DFT results

We ran r2SCAN+D3(BJ) on a sheet of TaNbCSe2 and found that its unit-cell parameter a is 3.321 angstrom, its nearest-neighbor distance averaged over all atoms is 2.387 angstrom and its thickness t measured between outermost atomic centres is 5.870 angstrom. When γ'-CMo in P63/mmc is calculated with PBEsol, the unit-cell parameter a is 2.892 angstrom, the lattice parameter c is 11.31 angstrom, the density is 8.750 g cm⁻³, the nearest-neighbor distance averaged over all atoms is 2.181 angstrom and the average bond length from Mo to its 6 closest atoms is 2.188 angstrom. Measurements on it find a = 2.93, c = 10.97 Å (γ' (Bi)). Measurements on CMo (phase not stated) find a density of 8.5 g/cm³ (pycnometry). When In2Ga2N3As in P3m1 is calculated with r2SCAN, the unit-cell parameter a is 3.568 angstrom, the lattice parameter c is 11.70 angstrom, the density is 6.258 g cm⁻³, the nearest-neighbor distance averaged over all atoms is 2.069 angstrom and the mean Ga NN distance is 1.937 angstrom. When AuBiCa in P63mc is calculated with r2SCAN, the unit-cell parameter a is 4.809 angstrom, the lattice parameter c is 7.869 angstrom, the density is 9.400 g cm⁻³, the nearest-neighbor distance averaged over all atoms is 2.961 angstrom and the average bond length from Ca to its 14 closest atoms is 3.496 angstrom.